{"formula": "Zn2In2S5", "sg": "P63mc, no. 186", "xc": "r²SCAN+rVV10 and r²SCAN", "largest squared electromechanical coupling factor for thickness-shear vibration [%]": 3.2, "maximum e31,f of a clamped film [C/m²]": 0.27, "max. energy harvesting FoM [GPa]": 0.58}
{"formula": "SrAg2SiSe3S", "sg": "P1, no. 1", "xc": "r²SCAN+rVV10 and r²SCAN", "largest squared electromechanical coupling factor for thickness-shear vibration [%]": 2.3, "maximum e31,f of a clamped film [C/m²]": 0.37, "max. energy harvesting FoM [GPa]": 1.0}
{"formula": "Sr5Ca3Si4", "sg": "Pm", "xc": "DFT (r2SCAN)", "largest squared electromechanical coupling factor for thickness-shear vibration [%]": 0.5, "maximum e31,f of a clamped film [C/m²]": 0.17, "max. energy harvesting FoM [GPa]": 0.13}
{"formula": "La3YFe4O12", "sg": "Pm, no. 6", "xc": "r²SCAN+U and HSE06", "largest squared electromechanical coupling factor for thickness-shear vibration [%]": 0.5, "maximum e31,f of a clamped film [C/m²]": 0.40, "max. energy harvesting FoM [GPa]": 0.6}
{"formula": "MgZnSi2P4", "sg": "I-4, no. 82", "xc": "DFT (r2SCAN)", "largest squared electromechanical coupling factor for thickness-shear vibration [%]": 0.2, "maximum e31,f of a clamped film [C/m²]": 0.11, "max. energy harvesting FoM [GPa]": 0.1}
{"formula": "Ni3Cr2O8", "sg": "C2221", "xc": "PBEsol+U", "largest squared electromechanical coupling factor for thickness-shear vibration [%]": 0.9, "maximum e31,f of a clamped film [C/m²]": 0.46, "max. energy harvesting FoM [GPa]": 1.6}
{"formula": "SrMnTeO6", "sg": "P312, no. 149", "xc": "r²SCAN+U and HSE06", "largest squared electromechanical coupling factor for thickness-shear vibration [%]": 1.4, "maximum e31,f of a clamped film [C/m²]": 0.43, "max. energy harvesting FoM [GPa]": 1.8}
{"formula": "Cu4TiTe4", "sg": "I-42m", "xc": "DFT (r2SCAN)", "largest squared electromechanical coupling factor for thickness-shear vibration [%]": 0.4, "maximum e31,f of a clamped film [C/m²]": 0.12, "max. energy harvesting FoM [GPa]": 0.13}
{"formula": "Ca2Mo3O8", "sg": "P63mc, no. 186", "xc": "r²SCAN+U and HSE06", "largest squared electromechanical coupling factor for thickness-shear vibration [%]": 2.2, "maximum e31,f of a clamped film [C/m²]": 0.42, "max. energy harvesting FoM [GPa]": 2.6}
{"formula": "Cu2MgSnTe4", "sg": "I-42m, no. 121", "xc": "r²SCAN+rVV10 and r²SCAN", "largest squared electromechanical coupling factor for thickness-shear vibration [%]": 0.1, "maximum e31,f of a clamped film [C/m²]": 0.07, "max. energy harvesting FoM [GPa]": 0}
{"formula": "CdGaSbTe", "sg": "R3m, no. 160", "xc": "r²SCAN+rVV10 and r²SCAN", "largest squared electromechanical coupling factor for thickness-shear vibration [%]": 0.3, "maximum e31,f of a clamped film [C/m²]": 0.12, "max. energy harvesting FoM [GPa]": 0.1}
{"formula": "BiZnO3", "sg": "R3, no. 146", "xc": "DFT (r2SCAN)", "largest squared electromechanical coupling factor for thickness-shear vibration [%]": 5.4, "maximum e31,f of a clamped film [C/m²]": 1.12, "max. energy harvesting FoM [GPa]": 5.6}
{"formula": "MgZn2S3", "sg": "Cmc21", "xc": "DFT (r2SCAN)", "largest squared electromechanical coupling factor for thickness-shear vibration [%]": 2.2, "maximum e31,f of a clamped film [C/m²]": 0.32, "max. energy harvesting FoM [GPa]": 1.4}
{"formula": "InO(OH)", "sg": "Pmn21, no. 31", "xc": "DFT (r2SCAN)", "largest squared electromechanical coupling factor for thickness-shear vibration [%]": 2.3, "maximum e31,f of a clamped film [C/m²]": 0.55, "max. energy harvesting FoM [GPa]": 3.8}
{"formula": "CsSmGeS4", "sg": "P212121, no. 19", "xc": "r²SCAN+rVV10 and r²SCAN", "largest squared electromechanical coupling factor for thickness-shear vibration [%]": 0.1, "maximum e31,f of a clamped film [C/m²]": 0.04, "max. energy harvesting FoM [GPa]": 0.03}
{"formula": "InGeSbO6", "sg": "P42nm, no. 102", "xc": "DFT (r2SCAN)", "largest squared electromechanical coupling factor for thickness-shear vibration [%]": 0.2, "maximum e31,f of a clamped film [C/m²]": 0.17, "max. energy harvesting FoM [GPa]": 0.26}
{"formula": "YNbRh2Bi2", "sg": "Pmn21, no. 31", "xc": "DFT (r2SCAN)", "largest squared electromechanical coupling factor for thickness-shear vibration [%]": 2.0, "maximum e31,f of a clamped film [C/m²]": 0.58, "max. energy harvesting FoM [GPa]": 1.4}
{"formula": "MnGeN2", "sg": "Pna21, no. 33", "xc": "r²SCAN and HSE06", "largest squared electromechanical coupling factor for thickness-shear vibration [%]": 2.4, "maximum e31,f of a clamped film [C/m²]": 0.71, "max. energy harvesting FoM [GPa]": 5.2}
{"formula": "AgCuCr2O4", "sg": "P-6m2", "xc": "r²SCAN+U and HSE06", "largest squared electromechanical coupling factor for thickness-shear vibration [%]": 0.0, "maximum e31,f of a clamped film [C/m²]": 0.00, "max. energy harvesting FoM [GPa]": 0}
{"formula": "Cu2CdSiTeSe3", "sg": "Cm, no. 8", "xc": "DFT (r2SCAN)", "largest squared electromechanical coupling factor for thickness-shear vibration [%]": 0.6, "maximum e31,f of a clamped film [C/m²]": 0.16, "max. energy harvesting FoM [GPa]": 0.2}
{"formula": "ZnCoAl4O8", "sg": "F-43m, no. 216", "xc": "r²SCAN+U and HSE06", "largest squared electromechanical coupling factor for thickness-shear vibration [%]": 0.0, "maximum e31,f of a clamped film [C/m²]": 0.02, "max. energy harvesting FoM [GPa]": 0.01}
{"formula": "BaCaZnSb2", "sg": "Cmc21, no. 36", "xc": "r²SCAN+rVV10 and r²SCAN", "largest squared electromechanical coupling factor for thickness-shear vibration [%]": 7.0, "maximum e31,f of a clamped film [C/m²]": 0.75, "max. energy harvesting FoM [GPa]": 3.2}
{"formula": "NH4NaMnP2O7·3H2O", "sg": "Cc, no. 9", "xc": "r²SCAN+U and HSE06", "largest squared electromechanical coupling factor for thickness-shear vibration [%]": 0.8, "maximum e31,f of a clamped film [C/m²]": 0.21, "max. energy harvesting FoM [GPa]": 0.64}
{"formula": "Sr2ZnHfS5", "sg": "Cmc21, no. 36", "xc": "DFT (r2SCAN)", "largest squared electromechanical coupling factor for thickness-shear vibration [%]": 1.0, "maximum e31,f of a clamped film [C/m²]": 0.27, "max. energy harvesting FoM [GPa]": 0.52}
{"formula": "TiCoBi", "sg": "F-43m, no. 216", "xc": "DFT (r2SCAN)", "largest squared electromechanical coupling factor for thickness-shear vibration [%]": 17.1, "maximum e31,f of a clamped film [C/m²]": 2.35, "max. energy harvesting FoM [GPa]": 17.8}
{"formula": "Ce(HCO2)3", "sg": "R3m", "xc": "r²SCAN+U and HSE06", "largest squared electromechanical coupling factor for thickness-shear vibration [%]": 4.3, "maximum e31,f of a clamped film [C/m²]": 0.38, "max. energy harvesting FoM [GPa]": 2.0}
{"formula": "MoSeS", "sg": "P-6m2, no. 187", "xc": "r²SCAN+rVV10 and r²SCAN", "largest squared electromechanical coupling factor for thickness-shear vibration [%]": 0.0, "maximum e31,f of a clamped film [C/m²]": 0.01, "max. energy harvesting FoM [GPa]": 0}
{"formula": "AgAlSiS4", "sg": "I-4, no. 82", "xc": "DFT (r2SCAN)", "largest squared electromechanical coupling factor for thickness-shear vibration [%]": 2.6, "maximum e31,f of a clamped film [C/m²]": 0.28, "max. energy harvesting FoM [GPa]": 1.2}
{"formula": "Ti3Ni4Bi4", "sg": "I-42m, no. 121", "xc": "DFT (r2SCAN)", "largest squared electromechanical coupling factor for thickness-shear vibration [%]": 2.2, "maximum e31,f of a clamped film [C/m²]": 0.64, "max. energy harvesting FoM [GPa]": 1.6}
{"formula": "GeTa3(PO4)6", "sg": "R3", "xc": "PBEsol+U", "largest squared electromechanical coupling factor for thickness-shear vibration [%]": 0.8, "maximum e31,f of a clamped film [C/m²]": 0.15, "max. energy harvesting FoM [GPa]": 0.27}
{"formula": "WMo3Se2S6", "sg": "P3m1, no. 156", "xc": "r²SCAN+rVV10 and r²SCAN", "largest squared electromechanical coupling factor for thickness-shear vibration [%]": 0.0, "maximum e31,f of a clamped film [C/m²]": 0.06, "max. energy harvesting FoM [GPa]": 0.03}
{"formula": "GeP2Se6", "sg": "R3, no. 146", "xc": "r²SCAN+rVV10 and r²SCAN", "largest squared electromechanical coupling factor for thickness-shear vibration [%]": 0.8, "maximum e31,f of a clamped film [C/m²]": 0.26, "max. energy harvesting FoM [GPa]": 0.43}